formula; symmetry; system; functional; remark; result
Hf; P6_3/mmc, no. 194; Co solute; r²SCAN; "this method missed its lab check on differences between solutes; this route is in doubt"; Q_vac (equilibrium, from the most stable site) 3.26 eV
Si dangling bond (backed by three N) near the interface of SiO2 on Si3N4 (model 2); -; in the amorphous Si3N4, 2.4 Å away from interface 2; TASK; "one site in one model; the glass itself may hold the carrier; the same calculation in HSE06 missed its lab check"; ε(+1/0) − E_VBM, a-Si3N4 0.61 eV